First-principles data

Formula  Symmetry  System  Method  Remark  γ_surf [J m-2]
La2NiAgZn  P21/m  (001) surface, 6.9 Å film  PET-OMat-S (machine-learned potential)  -  0.61
Ga5PSb4  Imm2  (100)-oriented surface, 8.5 Å film  PET-MAD-S 1.6 (machine-learned potential)  -  0.56
Sr2Sb2Te  I4/mmm  (100)-oriented surface, 4.3 Å film  r²SCAN  -  0.33
PbCs2Cl2At2  I4/mmm  (100)-oriented surface, 11.3 Å film  r²SCAN  -  0.14
Al3Ga2RuSc3  P-62m  (10-10)-oriented surface, 5.7 Å film  PBEsol  -  1.72
MnV2Ti2  I4/mmm  (110)-oriented surface, 8.5 Å film  HSE06  doubtful: it includes the strain energy of another functional's geometry  2.76
Al4GaCo5  P4/mmm  (110)-oriented surface, 8.0 Å film  r²SCAN  -  2.29
Nb3Ag2  I4/mmm  (110) surface, 4.7 Å film  HSE06  doubtful: it includes the strain energy of another functional's geometry  1.67
Fe6Co5Ni  P-3m1  (10-10) surface, 3.4 Å film  EAM (force field)  -  2.04
Cu6PdPt5  P2/m  (001)-oriented surface, 6.5 Å film  r2SCAN+D3(BJ)-ATM  -  1.83
Sc3SbSe2  C2/c  (010)-oriented surface, 5.9 Å film  r²SCAN  -  0.92
AlZn5Sr6  Cmmm  (100)-oriented surface, 8.1 Å film  PBEsol  -  0.64
Ga3Ni2Ca2  C2/m  (100)-oriented surface, 8.9 Å film  PBEsol  -  1.10
Y2ZnSn  P21/m  (010) surface, 8.4 Å film  PBEsol  -  1.20
In2RhIr  Fm-3m  (110)-oriented surface, 9.1 Å film  HISS+SOC  doubtful: it includes the strain energy of another functional's geometry  1.37
Ni4La3Si2  C2/m  (010)-oriented surface, 8.0 Å film  HSE06  doubtful: it includes the strain energy of another functional's geometry  1.39
CoRu2Mn3As3  Amm2  (010)-oriented surface, 5.5 Å film  PBEsol  -  1.89
Zn2Ag2CaBa  P-3m1  (11-20)-oriented surface, 4.7 Å film  GAM  doubtful: it includes the strain energy of another functional's geometry  0.56
Sn6Cu3Co  P2_1/c  (001)-oriented surface, 18.2 Å film  r2SCAN+rVV10  doubtful: it includes the strain energy of another functional's geometry  1.00
CoRh4  I4/m  (110)-oriented surface, 12.5 Å film  HSE06  doubtful: it includes the strain energy of another functional's geometry  2.27
SnPtS  Pca2_1  (100)-oriented surface, 12.2 Å film  r2SCAN+SOC  doubtful: it includes the strain energy of another functional's geometry  1.16
Rh2Pd  P-3m1  (0001) surface, 19.8 Å film  PBEsol  -  2.64
TlKCl4  I4_1/a  (001)-oriented surface, 15.1 Å film  PET-OMat-S (machine-learned potential)  -  0.06
Al2RhIr  Fm-3m  (110)-oriented surface, 10.5 Å film  r²SCAN  -  2.02
Zn5Se2Te3  Imm2  (100)-oriented surface, 8.3 Å film  LDA  doubtful: it includes the strain energy of another functional's geometry  0.49
Pb2RuSrO6  P2_1/c  (001)-oriented surface, 8.3 Å film  SevenNet-l3i5 (machine-learned potential)  -  0.43
Al3InP2Sb2  P3m1  (11-20)-oriented surface, 10.4 Å film  SCAN+rVV10  doubtful: it includes the strain energy of another functional's geometry  0.66
Au2IrMg3  P4/mmm  (110)-oriented surface, 4.4 Å film  r2SCAN+SOC  doubtful: it includes the strain energy of another functional's geometry  1.17
AgMgBa  I4/mmm  (100)-oriented surface, 11.8 Å film  HSE06  doubtful: it includes the strain energy of another functional's geometry  0.51
Y3Pd2  P4/mbm  (100) surface, 3.8 Å film  optB88-vdW  doubtful: it includes the strain energy of another functional's geometry  1.36
Pd2SeS3  P21  (100) surface, 17.3 Å film  rev-vdW-DF2  doubtful: it includes the strain energy of another functional's geometry  0.70
Al2CoTa  P4/mmm  (110)-oriented surface, 12.0 Å film  HSE06  doubtful: it includes the strain energy of another functional's geometry  1.56